Calculated properties

Compound	Case	Theory	Remark	Result
OH-terminated α-cristobalite SiO2(101) with 4.9 OH nm⁻² as single silanols	reaction O-BH2* + H2O → O-BH(OH)* + H2 (co-reactant's ligand exchange; following O-H* + BH3 → O-BH2* + H2; the grafted B is bonded to one O of the surface), simulation cell of area 1.63 nm²	transition-state theory on rev-vdW-DF2//r2SCAN+rVV10	r2SCAN+rVV10 missed its lab check on barriers	log10 of the reaction rate per free site (s⁻¹) from the gas phase at 1 Torr and 100 °C 2.7; log10 of the reaction rate per free site (s⁻¹) from the gas phase at 1 Torr and 200 °C 2.2; log10 of the reaction rate per free site (s⁻¹) from the gas phase at 1 Torr and 300 °C 1.8; log10 of the reaction rate per free site (s⁻¹) from the gas phase at 1 Torr and 400 °C 1.5; base-10 logarithm of the forward reaction rate constant (s⁻¹) from the adsorbed complex at 100 °C 4.6; base-10 logarithm of the forward reaction rate constant (s⁻¹) from the adsorbed complex at 200 °C 6.1
Ge(111) with each top-layer Ge atom bearing one H	reaction Ge-H* + TiCl4 → Ge-TiCl3* + HCl (ligand exchange on a hydrogen-ended surface), surface supercell of 1.25 nm²	transition-state theory on r2SCAN+rVV10	not checked against measurements	log10 of the reaction rate per free site in s⁻¹ from the gas at 1 Torr and 100 °C -16.4; log10 of the reaction rate per free site in s⁻¹ from the gas at 1 Torr and 200 °C -12.6; log10 of the reaction rate per free site in s⁻¹ from the gas at 1 Torr and 300 °C -10.1; log10 of the reaction rate per free site in s⁻¹ from the gas at 1 Torr and 400 °C -8.3; log10 of the surface reaction rate constant in s⁻¹, starting from the adsorbed state, at 100 °C -8.8; log10 of the surface reaction rate constant in s⁻¹, starting from the adsorbed state, at 200 °C -4.3